Computed values

crystal  system  functional  remark  result
a 4-atom Sb cluster on monolayer MoS2  lowest form found, unreacted with the surface  rev-vdW-DF2  the same calculation in r2SCAN+rVV10 missed its lab check  cluster binding energy per atom vs. separated adatoms on the surface (positive = bound) 2.08 eV; energy to remove one atom from the cluster as an isolated adatom 3.41 eV; Eb/n relative to isolated gas-phase atoms (positive = bound) 2.58 eV; fragmentation energy into adsorbed clusters of 2 and 2 atoms 2.91 eV
Ti(0001)-supported Sn6 cluster  lowest-lying isomer found, unreacted with the support  PBEsol  the same calculation in r2SCAN+rVV10 missed its lab check; the program warned about an electronic state; the slab's magnetism may be an artefact  cluster binding energy per atom vs. separated adatoms on the surface (positive = bound) 0.14 eV; energy to remove one atom from the cluster as an isolated adatom 0.09 eV; Eb/n relative to isolated gas-phase atoms (positive = bound) 4.69 eV; fragmentation energy into adsorbed clusters of 4 and 2 atoms 0.06 eV; fragmentation energy into adsorbed clusters of 3 and 3 atoms -0.05 eV
W_n (n = 4) on an α-cristobalite SiO₂(101) slab carrying 4.9 surface NH₂ groups/nm²  lowest-lying isomer found, unreacted with the support  r2SCAN+rVV10  this method missed its lab check; may include a change of the surface itself; rests on an intact structure that is metastable against reacting with the surface; the surface is metastable, as it has a lower form; the flat form isn't level  cluster binding energy per atom vs. separated adatoms on the surface (positive = bound) 3.26 eV; energy to remove one atom from the cluster as an isolated adatom 5.14 eV; energy per atom relative to the bulk metal 4.15 eV; Eb/n relative to isolated gas-phase atoms (positive = bound) 4.20 eV; fragmentation energy into adsorbed clusters of 2 and 2 atoms 5.41 eV
Ir_2 on unpassivated Si(100) p(2×2) (buckled-dimer reconstruction)  lowest-energy isomer located, incl. any surface reaction  rev-vdW-DF2  the same calculation in r2SCAN+rVV10 missed its lab check; an atom lies within the surface; may include a change of the surface itself; it reacts with the surface, and a lower structure may well be missing  cluster binding energy per atom vs. separated adatoms on the surface (positive = bound) 0.64 eV
Ag(111)-supported Pt6 cluster  lowest-lying isomer found, unreacted with the support  RPBE  the same calculation in r2SCAN+rVV10 missed its lab check; the program warned about an electronic state  cluster binding energy per atom vs. separated adatoms on the surface (positive = bound) 0.79 eV; energy per atom relative to the bulk metal 0.85 eV; Eb/n relative to isolated gas-phase atoms (positive = bound) 3.98 eV; fragmentation energy into adsorbed clusters of 3 and 3 atoms 1.88 eV
a 2-atom Au cluster on TiN(111), with a full layer of NH in the places of the next N  lowest form found, unreacted with the surface  PBEsol  the same calculation in r2SCAN+rVV10 missed its lab check; an idealized termination  cluster binding energy per atom vs. separated adatoms on the surface (positive = bound) 0.33 eV; energy to remove one atom from the cluster as an isolated adatom 0.67 eV; energy per atom relative to the bulk metal 1.67 eV; Eb/n relative to isolated gas-phase atoms (positive = bound) 2.06 eV
a 2-atom Ni cluster on θ-TaN(0001), with a full layer of NH in the places of the next N  lowest form found, unreacted with the surface  r2SCAN+rVV10  this method missed its lab check; rests on an intact structure that is metastable against reacting with the surface; the program warned about an electronic state; the slab's magnetism may be an artefact; an idealized termination  cluster binding energy per atom vs. separated adatoms on the surface (positive = bound) -0.23 eV; energy to remove one atom from the cluster as an isolated adatom -0.45 eV; energy per atom relative to the bulk metal 2.43 eV; Eb/n relative to isolated gas-phase atoms (positive = bound) 2.42 eV
Mo_3 cluster on the clean MgO(100) surface  lowest-lying isomer found, unreacted with the support  PBEsol  the same calculation in r2SCAN+rVV10 missed its lab check  cluster binding energy per atom vs. separated adatoms on the surface (positive = bound) 2.81 eV; energy to remove one atom from the cluster as an isolated adatom 3.60 eV; energy per atom relative to the bulk metal 3.72 eV; Eb/n relative to isolated gas-phase atoms (positive = bound) 3.40 eV
Mo(110)-supported Ag2 cluster  lowest-lying isomer found, unreacted with the support  r2SCAN+rVV10  this method missed its lab check  cluster binding energy per atom vs. separated adatoms on the surface (positive = bound) 0.06 eV; energy to remove one atom from the cluster as an isolated adatom 0.12 eV; energy per atom relative to the bulk metal 0.04 eV; Eb/n relative to isolated gas-phase atoms (positive = bound) 3.13 eV
Rh_3 adsorbed on Si₀.₅Ge₀.₅(100)-(2×1) with two H atoms per surface dimer, one at each end  lowest-energy isomer located, incl. any surface reaction  PBEsol  the same calculation in r2SCAN+rVV10 missed its lab check; an atom lies within the surface; it reacts with the surface, and a lower structure may well be missing  cluster binding energy per atom vs. separated adatoms on the surface (positive = bound) 0.06 eV; energy per atom relative to the bulk metal 0.67 eV; Eb/n relative to isolated gas-phase atoms (positive = bound) 6.01 eV
Al(111)-supported Au5 cluster  lowest-lying isomer found, unreacted with the support  PBEsol  the same calculation in r2SCAN+rVV10 missed its lab check; a larger cell may hold a lower, longer shape  cluster binding energy per atom vs. separated adatoms on the surface (positive = bound) 0.17 eV; energy to remove one atom from the cluster as an isolated adatom 0.24 eV; energy per atom relative to the bulk metal -0.21 eV; Eb/n relative to isolated gas-phase atoms (positive = bound) 3.94 eV; fragmentation energy into adsorbed clusters of 3 and 2 atoms 0.22 eV
Ni_3 cluster on the clean AlN(101̄0) surface  lowest-lying isomer found, unreacted with the support  r2SCAN+rVV10  this method missed its lab check  cluster binding energy per atom vs. separated adatoms on the surface (positive = bound) 0.70 eV; energy to remove one atom from the cluster as an isolated adatom 0.88 eV; energy per atom relative to the bulk metal 1.31 eV; Eb/n relative to isolated gas-phase atoms (positive = bound) 3.54 eV
Ir_4 adsorbed on pristine rutile TiO₂(110)  lowest-lying isomer found, unreacted with the support  HSE06+D3(BJ)//r2SCAN+rVV10  the same calculation in r2SCAN+rVV10 missed its lab check; depends on the slab's thickness  cluster binding energy per atom vs. separated adatoms on the surface (positive = bound) 1.97 eV; Eb/n relative to isolated gas-phase atoms (positive = bound) 4.39 eV; fragmentation energy into adsorbed clusters of 2 and 2 atoms 2.64 eV
supported Rh_2 cluster on 1L HfS₂ (1T polytype)  lowest-energy isomer located, incl. any surface reaction  HSE06+D3(BJ)//r2SCAN+rVV10  the same calculation in r2SCAN+rVV10 missed its lab check; it reacts with the surface, and a lower structure may well be missing  cluster binding energy per atom vs. separated adatoms on the surface (positive = bound) 0.53 eV; Eb/n relative to isolated gas-phase atoms (positive = bound) 4.47 eV
Ir(111)-supported Mo6 cluster  lowest-lying isomer found, unreacted with the support  PBEsol  the same calculation in r2SCAN+rVV10 missed its lab check  cluster binding energy per atom vs. separated adatoms on the surface (positive = bound) 0.42 eV; energy to remove one atom from the cluster as an isolated adatom 0.37 eV; energy per atom relative to the bulk metal 0.86 eV; Eb/n relative to isolated gas-phase atoms (positive = bound) 6.26 eV; fragmentation energy into adsorbed clusters of 3 and 3 atoms 0.22 eV
Cu(100)-supported Ru5 cluster  lowest-lying isomer found, unreacted with the support  RPBE  the same calculation in r2SCAN+rVV10 missed its lab check; its magnetic state differs between methods  cluster binding energy per atom vs. separated adatoms on the surface (positive = bound) 1.24 eV; energy to remove one atom from the cluster as an isolated adatom 1.06 eV; energy per atom relative to the bulk metal 1.55 eV; Eb/n relative to isolated gas-phase atoms (positive = bound) 4.42 eV; fragmentation energy into adsorbed clusters of 3 and 2 atoms 2.25 eV
cluster of 4 Mo atoms on the bare (010) surface of α-MoO₃  lowest-lying isomer found, unreacted with the support  rev-vdW-DF2  the same calculation in r2SCAN+rVV10 missed its lab check; an atom lies within the surface; a larger cell may hold a lower, longer shape  cluster binding energy per atom vs. separated adatoms on the surface (positive = bound) 0.35 eV; energy to remove one atom from the cluster as an isolated adatom 0.26 eV; energy per atom relative to the bulk metal 0.98 eV; Eb/n relative to isolated gas-phase atoms (positive = bound) 5.78 eV; fragmentation energy into adsorbed clusters of 2 and 2 atoms -1.07 eV
2-atom Al cluster on the bare m-HfO₂(1̄11) surface  lowest-lying isomer found, unreacted with the support  HSE06+D3(BJ)//r2SCAN+rVV10  the same calculation in r2SCAN+rVV10 missed its lab check; rests on an intact structure that is metastable against reacting with the surface  cluster binding energy per atom vs. separated adatoms on the surface (positive = bound) 0.15 eV; energy to remove one atom from the cluster as an isolated adatom 0.30 eV
Co(0001)-supported Mo2 cluster  lowest-lying isomer found, unreacted with the support  r2SCAN+rVV10  this method missed its lab check  cluster binding energy per atom vs. separated adatoms on the surface (positive = bound) 0.67 eV; energy to remove one atom from the cluster as an isolated adatom 1.35 eV; energy per atom relative to the bulk metal 1.93 eV; Eb/n relative to isolated gas-phase atoms (positive = bound) 4.06 eV
Rh_3/β-Si₃N₄(101̄0) with surface NH₂ and NH densities of 4.5 and 4.5 nm⁻², respectively  lowest-lying isomer found, unreacted with the support  PBEsol  the same calculation in r2SCAN+rVV10 missed its lab check; an atom lies within the surface; may include a change of the surface itself; the flat form isn't level  cluster binding energy per atom vs. separated adatoms on the surface (positive = bound) 0.77 eV; energy to remove one atom from the cluster as an isolated adatom 1.56 eV
supported Ir_3 cluster on 1L PtSe₂ (1T polytype)  lowest-lying isomer found, unreacted with the support  PBEsol  the same calculation in r2SCAN+rVV10 missed its lab check; rests on an intact structure that is metastable against reacting with the surface  cluster binding energy per atom vs. separated adatoms on the surface (positive = bound) 1.30 eV; energy to remove one atom from the cluster as an isolated adatom 2.46 eV; energy per atom relative to the bulk metal 3.31 eV; Eb/n relative to isolated gas-phase atoms (positive = bound) 5.07 eV
adsorbed Mo cluster of 6 atoms on fluorinated alpha-Al₂O₃ (0001) having 15.3 F/nm² in bridging positions  lowest-lying isomer found, unreacted with the support  rev-vdW-DF2  the same calculation in r2SCAN+rVV10 missed its lab check  cluster binding energy per atom vs. separated adatoms on the surface (positive = bound) 3.48 eV; energy per atom relative to the bulk metal 3.14 eV; Eb/n relative to isolated gas-phase atoms (positive = bound) 3.62 eV; fragmentation energy into adsorbed clusters of 4 and 2 atoms 5.17 eV; fragmentation energy into adsorbed clusters of 3 and 3 atoms 6.91 eV
Rh(111)-supported Cu4 cluster  lowest-lying isomer found, unreacted with the support  RPBE  the same calculation in r2SCAN+rVV10 missed its lab check  cluster binding energy per atom vs. separated adatoms on the surface (positive = bound) 0.25 eV; energy to remove one atom from the cluster as an isolated adatom 0.36 eV; energy per atom relative to the bulk metal 0.21 eV; Eb/n relative to isolated gas-phase atoms (positive = bound) 2.83 eV; fragmentation energy into adsorbed clusters of 2 and 2 atoms 0.58 eV
Ru_5 cluster on the clean GaN(101̄0) surface  lowest-lying isomer found, unreacted with the support  r2SCAN+rVV10  this method missed its lab check; a larger cell may hold a lower, longer shape  cluster binding energy per atom vs. separated adatoms on the surface (positive = bound) 1.57 eV; energy to remove one atom from the cluster as an isolated adatom 2.33 eV; energy per atom relative to the bulk metal 2.11 eV; Eb/n relative to isolated gas-phase atoms (positive = bound) 4.56 eV; fragmentation energy into adsorbed clusters of 3 and 2 atoms 2.18 eV
W(110)-supported Mn2 cluster  lowest-lying isomer found, unreacted with the support  RPBE  the same calculation in r2SCAN+rVV10 missed its lab check  cluster binding energy per atom vs. separated adatoms on the surface (positive = bound) 0.10 eV; energy to remove one atom from the cluster as an isolated adatom 0.20 eV; Eb/n relative to isolated gas-phase atoms (positive = bound) 3.15 eV
Ni_2 on unpassivated Ge(100) p(2×2) (buckled-dimer reconstruction)  lowest-energy isomer located, incl. any surface reaction  rev-vdW-DF2  the same calculation in r2SCAN+rVV10 missed its lab check; an atom lies within the surface; it reacts with the surface, and a lower structure may well be missing  cluster binding energy per atom vs. separated adatoms on the surface (positive = bound) 0.40 eV; energy per atom relative to the bulk metal 0.32 eV
Ru(0001)-supported Pd5 cluster  lowest-lying isomer found, unreacted with the support  r2SCAN+rVV10  this method missed its lab check  cluster binding energy per atom vs. separated adatoms on the surface (positive = bound) 0.31 eV; Eb/n relative to isolated gas-phase atoms (positive = bound) 4.42 eV; fragmentation energy into adsorbed clusters of 3 and 2 atoms 0.69 eV
a 5-atom Al cluster on bare InP(110)  lowest form found, unreacted with the surface  PBEsol  the same calculation in r2SCAN+rVV10 missed its lab check; may include a change of the surface itself; rests on an intact structure that is metastable against reacting with the surface; the flat form isn't level  cluster binding energy per atom vs. separated adatoms on the surface (positive = bound) 0.44 eV; energy to remove one atom from the cluster as an isolated adatom 0.49 eV; energy per atom relative to the bulk metal 0.68 eV; Eb/n relative to isolated gas-phase atoms (positive = bound) 3.13 eV; fragmentation energy into adsorbed clusters of 3 and 2 atoms 1.04 eV
cluster of 3 Ir atoms on adsorbate-free tetragonal W₂N(001) isostructural with β-Mo₂N  lowest-energy isomer located, incl. any surface reaction  RPBE  the same calculation in r2SCAN+rVV10 missed its lab check; it reacts with the surface, and a lower structure may well be missing; the surface is metastable, as it has a lower form  cluster binding energy per atom vs. separated adatoms on the surface (positive = bound) 0.25 eV; energy per atom relative to the bulk metal -0.28 eV; Eb/n relative to isolated gas-phase atoms (positive = bound) 6.81 eV
5-atom Nb nanocluster on ML h-BN  lowest-lying isomer found, unreacted with the support  rev-vdW-DF2  the same calculation in r2SCAN+rVV10 missed its lab check  cluster binding energy per atom vs. separated adatoms on the surface (positive = bound) 3.51 eV; energy to remove one atom from the cluster as an isolated adatom 4.61 eV; energy per atom relative to the bulk metal 2.78 eV; fragmentation energy into adsorbed clusters of 3 and 2 atoms 3.70 eV
Ta(110)-supported Ru5 cluster  lowest-lying isomer found, unreacted with the support  RPBE  the same calculation in r2SCAN+rVV10 missed its lab check  cluster binding energy per atom vs. separated adatoms on the surface (positive = bound) -0.16 eV; energy to remove one atom from the cluster as an isolated adatom -0.23 eV; energy per atom relative to the bulk metal -0.27 eV; Eb/n relative to isolated gas-phase atoms (positive = bound) 6.25 eV; fragmentation energy into adsorbed clusters of 3 and 2 atoms -0.07 eV
Ru_4 cluster on the clean TaC(100) surface  lowest-lying isomer found, unreacted with the support  r2SCAN+rVV10  this method missed its lab check; its magnetic state differs between methods  cluster binding energy per atom vs. separated adatoms on the surface (positive = bound) 0.74 eV; energy to remove one atom from the cluster as an isolated adatom 0.93 eV; energy per atom relative to the bulk metal 1.32 eV; Eb/n relative to isolated gas-phase atoms (positive = bound) 5.35 eV; fragmentation energy into adsorbed clusters of 2 and 2 atoms 0.92 eV